First-principles data

(112̄0)-oriented rhombohedral CdAl₄Sb₄S surface (space group R3m), slab thickness = 8.7 Å
functional: WC
ionization energy: 4.97 eV

trigonal LaH₂I (space group P3̄m1), isolated sheet, 1 ML
functional: rVV10
calculated band gap: 2.26 eV